Computed values

When the Ru(0001)/β-Si<sub>3</sub>N<sub>4</sub>(0001) CSL heterointerface containing Cl (most stable interstitial site, one solute atom per 1.58 nm², matched at 25:3 surface cells, rotated by 30°, Si<sub>3</sub>N<sub>4</sub> strained by 2.6% and 2.6%) is calculated with r2SCAN (remark: not checked against measurements; an idealized interface, with no sites tried inside the Si3N4), the energy change on moving the solute from a substitutional site in bulk Ru to the segregation site is -3.33 eV.
We ran r2SCAN+rVV10 on the band of the C-H stretch of CH2 bonded to C and Ru (the higher in wavenumber of 2 such; one mode per cell) at the reacting site after the step Pt(MeCp)Me3 → C9H15Pt* + H* (Pt(MeCp)Me3 dissociates at a C-H bond of the ring's methyl) on Ru(0001), with a quarter layer of O in hcp hollows (2×2) (slab model with a cell area of 1.0 nm²) (remark: such values missed their lab check in r2SCAN+rVV10; the product may have lower forms) and found that its harmonic normal-mode frequency is 3063 1/cm, its anharmonic vibrational frequency in the Morse approximation is 2928 1/cm and its ν̃_harm with H replaced by ²H is 2263 1/cm.
We ran harmonic transition-state theory on r2SCAN+rVV10//rev-vdW-DF2 on the reaction Ir(cod)(Cp)* → Ir(Cp)* + cod* on Ir(211) precovered with 7.7 O per nm² (1.82 nm² cell, cod: 1,5-cyclooctadiene) (remark: the same calculation in rev-vdW-DF2 missed its lab check on clean surfaces' barriers; any barrier to entering the layer is left out; may be too fast, as any rise to the separated fragments isn't counted) and found that its log10(reaction probability per collision from the gas) at 300 °C, site blocking by the layer ignored is 0.0.
We ran HSE06 on a Fe substitutional on Ga adjacent to a F substitutional on O in beta-gallium oxide (space group C2/m) (charge 0, spin 2, on the O site with 3 Ga at a mean 1.91 Å and the Ga site with 6 O at a mean 2.00 Å, about C1 symmetry, nucleus: Fe with 5 O at 1.98 to 2.19 Å and 1 F at 2.26 Å, part of the defect and with the most spin) (remark: transition-metal guests' couplings missed their lab check; the orbital term is left out, and may be large) and found that its ⁵⁷Fe hyperfine principal value of smallest magnitude is -7.67 MHz, its ⁵⁷Fe principal HFCC (middle of the three by magnitude) is -23.8 MHz, its largest-magnitude principal value of the ⁵⁷Fe hyperfine tensor is -27.0 MHz and its core-polarization contribution to the ⁵⁷Fe isotropic hyperfine coupling constant is -31.2 MHz.
We ran DD-PBE0 on HSE06 geometries on interstitial Be in c-silicon (charge +1, spin 1/2, about D3d symmetry, nucleus: Si with 1 Be at 2.30 Å and 4 Si at 2.35 to 2.43 Å, 2.3 Å from the atom with the most spin, mean of 6 alike) (remark: the isotropic part lacks core polarization) and found that its A<sub>iso</sub>(²⁹Si) is 6.21 MHz and its anisotropic ²⁹Si hyperfine constant b (A∥ = a + 2b) is -1.25 MHz.
When interstitial Ni in alpha-quartz germanium dioxide (using elemental reference phases for the atomic chemical potentials) is calculated with rev-vdW-DF2 with HSE06 band edges (remark: a lower state may be missing; not checked against measurements), the ΔH<sub>f</sub> (E<sub>F</sub> = E<sub>VBM</sub> + E<sub>g</sub>/2) is 0.99 eV and the q minimizing the formation energy E<sub>f</sub>(q) at E<sub>F</sub> = E<sub>g</sub>/2 above the VBM is 1 e.
When an Ni-atom interstitial in amorphous SiCN:H film material with hydrogen concentration of 21 at.% (averaged over cells with only the lowest-energy site of each counted) is calculated with PBEsol on r2SCAN geometries (remark: not checked against measurements; the glass is a bond-switching model; the guest binds to a flaw of the glass in some cells; charge or spin leaves the guest in some cells; inside a band), the triple donor level (2+/3+) above E<sub>v</sub> is -0.53 eV.
When an excess Ag atom in non-crystalline HfO<sub>2</sub> (averaged over cells with only the lowest-energy site of each counted) is calculated with HSE06 on r2SCAN geometries (remark: not checked against measurements; a learned potential made the glass; charge or spin leaves the guest in some cells), the double donor level (1+/2+) above E<sub>v</sub> is 0.80 eV.